oxygen vacancy near the HfO2/GaN(0001) interface, 1.5 Å into the amorphous HfO2 from interface 2, the N face, (000-1), of GaN against HfO2, total charge +1, reaction: H in the O vacancy → the vacancy + H on a nearby anion by DFT (r2SCAN) (remark: one path at one site in one model; not checked against measurements) → forward barrier 1.95 eV, reverse barrier 0.34 eV, reaction energy (final less initial state) 1.61 eV
monoclinic hafnium oxide (P21/c), C-for-O substitution next to a Zr-for-Hf substitution, charge +1, spin 1/2, on the O site with 3 Hf at a mean 2.08 Å, about C1 symmetry, nucleus: O with 2 Hf at 2.04 to 2.13 Å and 1 Zr at 2.10 Å, 2.74 Å from the atom with the most spin by hybrid DFT (HSE06) → isotropic ¹⁷O hyperfine coupling a -6.63 MHz, axial ¹⁷O hyperfine coupling b (A∥ = a + 2b) -4.01 MHz, quadrupole coupling eQVzz/h of ¹⁷O 0.64 MHz, field-gradient asymmetry η 0.76, net spin on the atom (in its Voronoi cell) 0.030 electrons, net s spin on the atom (in its PAW sphere) 0.001 electrons
product complex of the gas-phase protolysis Ru(Me-amd)2(CO)2 + HCOOH → Ru(Me-amd)(HCOO)(CO)2 + HMe-amd, singlet; HMe-amd: N,N'-dimethylacetamidine, Me-amd: N,N'-dimethylacetamidinate by ωB97X-D3(BJ) → Ru-N distance (bond that the reaction breaks) 2.13 Å, Ru-N Mayer bond order (bond that the reaction breaks) 0.40, H-O distance (bond that the reaction breaks) 1.84 Å, H-O Mayer bond order (bond that the reaction breaks) 0.15, Ru-O distance (bond that the reaction forms) 2.12 Å, Ru-O Mayer bond order (bond that the reaction forms) 0.47
(111) surface of germanium with every outermost atom terminated by a single hydrogen atom, etch step (*Ge)3Ge(OH) + H2O(g) → (*Ge)2Ge(OH)2 + *GeH (H2O breaking the Ge-Ge back bond), in-plane cell area of 1.25 nm² by RPBE//r²SCAN+rVV10 (remark: r2SCAN+rVV10 missed its lab check on barriers) → activation barrier (from the adsorbed state) 2.34 eV, transition-state energy (relative to the separated reactants) 2.25 eV, reverse barrier 1.08 eV
zincblende indium phosphide (F-43m), Mg-for-In substitution next to a Sn-for-In substitution, in the q = 0 charge state by DFT (r2SCAN) → Bader charge of In (mean over 3 atoms 5.5 Å from the defect's centre) 0.82 e, Bader charge of In (one atom 6.2 Å from the defect's centre) 0.82 e, Bader charge of In (one atom 6.3 Å from the defect's centre) 0.82 e
GeS2 glass, reaction S-S + H2O → S-OH + H-S of one molecule with one S-S bond, at one 2.06 Å bond picked as typical, with the attacked S bonded to 1 S and 1 Ge, and the leaving S to 1 S and 1 Ge at an angle of 102° to the bond, with the molecule beside it, before it reacts by r²SCAN+rVV10 (remark: a learned potential made the glass) → distance from the attacked S to the leaving S 2.05 Å, distance from the attacked S to the molecule's O 3.15 Å, distance from the molecule's O to the transferred H 0.97 Å, distance from the leaving S to the transferred H 3.66 Å
theta-alumina, F-for-O substitution next to a F-for-O substitution, charge +1, spin 1/2, on the O site with 3 Al at a mean 1.83 Å and the O site with 3 Al at a mean 1.79 Å, about C1 symmetry, nucleus: O with 3 Al at 1.75 to 1.86 Å, 3.39 Å from the atom with the most spin by DD-PBE0 on HSE06 geometries (remark: this charge is never the stable one) → isotropic ¹⁷O hyperfine coupling a -67.9 MHz, axial ¹⁷O hyperfine coupling b (A∥ = a + 2b) -6.77 MHz, quadrupole coupling eQVzz/h of ¹⁷O 3.06 MHz, net spin on the atom (in its Voronoi cell) 0.056 electrons
Cl-substituted cubic ZnS (F-43m) ([Cl] = 8.0×10²⁰ cm⁻³, 3.12% of S sites), non-SOC calculation, ordered array of neutral impurities, host at its undoped r2SCAN lattice constants by TASK on r²SCAN geometries (remark: the same calculation in HSE06 missed its lab check; the sampled k-points may miss some valleys) → rise of the absorption edge (undoped host with as many electrons in jellium) 0.941 eV, optical effective mass (undoped host with as many electrons in jellium) 0.483 m_e, unscreened plasma energy (undoped host with as many electrons in jellium) 1.51 eV